DFT results

NbRhNi₂ (001) (space group Pmmn, #59), 4.6 Å thin film; DFT (r2SCAN); electron work function 4.42 eV
Ca3Pd2Au7 (space group C2/m), (100) surface, 9.0 Å film; r2SCAN+SOC; electron work function 3.92 eV
Li3NbO4 (space group I-43m), Ga substituting for Nb, 1 in 4; TASK; net μ_spin per cell 2.001 μ_B; maximum site-projected spin moment 0.556 μ_B
Al3Ga3P5As (space group P1); DFT (PBEsol); H_V (empirical estimate) 7.186 GPa; polycrystalline longitudinal sound velocity 6.494 km s⁻¹; transverse acoustic velocity v_T in polycrystalline form 3.699 km s⁻¹; elastic Debye temperature θ_D 445.9 K
V₃Ir (110) (space group Fm3̄m, #225), 10.5 Å thin film; vdW-DF-cx; electron work function 4.88 eV
Mg₅La₆Ag (010) (space group Cmmm, #65), 16.5 Å thin film; r2SCAN+SOC (remark: doubtful: it includes the strain energy of another functional's geometry); surface energy 0.88 J/m^2
Rb₂VCl₃F (100) (space group Immm, #71), 4.2 Å thin film; hybrid DFT (HSE06) (remark: not the ground state); magnetization M 0.43 Bohr magnetons per atom
ScPtGaAl, (110)-cut slab, roughly 12 angstroms thick, using the ordered phase's crystallographic axes, outermost scandium atoms replaced by titanium; hybrid DFT (HSE06); density of states within about 0.2 eV of the Fermi energy 0.445 states/eV per atom
HfTiZr₂S₈ (space group C2, #5); rev-vdW-DF2; volume per atom 21.4 Å³ per atom
thallium hexafluoroantimonate (TlSbF₆) (space group C2/m, #12), (100)-oriented surface, 7.6 Å thin film; hybrid DFT (HSE06) (remark: doubtful: it includes the strain energy of another functional's geometry); surface energy 0.05 J/m^2
ytterbium chromite (YbCrO₃) (space group Pnma, #62), neutral lithium interstitial (Liᵢ), 40-atom supercell; PBEsol+SOC (remark: 4f levels left out; 4f moments left out); net μ_spin per cell 23.01 μ_B; maximum site-projected spin moment 2.656 μ_B; magnitude of the largest atomic orbital magnetic moment 0.025 μ_B
Cd4ZnSeTe4 (space group Cm); DFT-LDA; directionally averaged hole effective mass (harmonic mean) 0.110 mₑ
V₆IrGe (space group Pm3̄, #200), neutral vanadium-on-germanium antisite, 32-atom supercell; hybrid DFT (HSE06); density of states within about 0.4 eV of the Fermi energy 0.636 states/eV per atom
Mg2Ge (space group P31m), Zn substituting for Mg (4-fold site), 1 in 18; DFT (r2SCAN); substitutional energy 0.39 eV
AgCu2 (space group Fd-3m), In substituting for Ag, 1 in 8; DFT (PBEsol); density of states within about 0.4 eV of the Fermi energy 0.328 states/eV per atom
In₃Ga₃P₂As₄ (space group P3m1, #156), silicon substituting for indium (SiIn) (next to 4 P), site fraction 1/9; DFT-LDA (remark: doubtful: it includes the strain energy of another functional's geometry); substitutional energy 0.66 eV